DFT results

According to RPBE, HfNi₂O₆Sn [R3] has a net magnetization of 0.40 μB/atom.
At the PBEsol level, CoMnNiPt [Pmmm] shows a net magnetization of 1.15 μB/atom.
According to PBEsol, FePt2Ni3 [P4/mmm] (+2% biaxial strain in the (001) plane, other dimensions held) has a net magnetization of 0.90 μB/atom.
According to HSE03, H3Cu2O3I [R-3m] (remark: doubtful) has a net magnetization of 0.11 μB/atom.
At the PBEsol level, ordered V₃Al₀.₅In₀.₅ [Pm3̄] shows a net magnetization of 0.26 μB/atom.
According to vdW-DF-cx, AgCr₂Te₄ [Fd3̄m] (under biaxial strain of +1% in the (001) plane, other dimensions fixed) has a net magnetization of 0.78 μB/atom.
At the PBE level, SrNi2Al9 [P6/mmm] shows a net magnetization of 0.00 μB/atom.
According to rSCAN, FeCoPt [C2/m] (+2% biaxial strain in the (100) plane) has a net magnetization of 1.73 μB/atom.
At the PBE+U level, MnO₈RbW₂ [C2/c] shows a net magnetization of 0.33 μB/atom.
At the HSE06 level, HfTi2TaO8 [Imm2] shows a net magnetization of 0.08 μB/atom.
At the HSE06 level, O₆Pb₂SbV [P4/mmm] shows a net magnetization of 0.19 μB/atom.
At the LAK level, CrGaP [P6̄2m] shows a net magnetization of 0.56 μB/atom.
At the WC level, Mn₂Se₄Zn [Fd3̄m] shows a net magnetization of 1.14 μB/atom.
At the r²SCAN level, hcp Co [P63/mmc] shows a net magnetization of 1.76 μB/atom. As measured, it has a saturation moment per atom of 1.72 μB (from saturation magnetisation).
At the PBE level, YMn8Fe4 [I4/mmm] shows a net magnetization of 0.30 μB/atom.
At the PBE level, copper(II) pyroarsenate [C2] (under biaxial strain of +2% in the (100) plane, other dimensions fixed) (remark: not the ground state) shows a net magnetization of 0.16 μB/atom.